Computed values

1. Mn substituting for Rh at the Σ5 (310)[001] symmetric tilt grain boundary in CsCl-type RhAl, substituting for Rh 1.3 Å from the boundary plane, one solute atom per 0.84 nm²: r2SCAN (remark: not checked against measurements) E_seg relative to a substitutional site in bulk RhAl (negative if bound) -0.81 eV